Computed values

PBEsol predicts that Na2Ba2SeSF2 (space group #74) has a volume per atom of 23 Å3/atom.
HSE06 gives K2TlAgH4 (space group Imm2) a density ρ of 4.350 g/cc, an average distance from each atom to its closest neighbor of 2.126 angstrom, a unit cell dimension a of 5.843 angstrom, a b of 8.453 angstrom, a length of lattice vector c of 6.098 angstrom and a mean bond length at the Tl site for 3-fold coordination of 2.238 angstrom.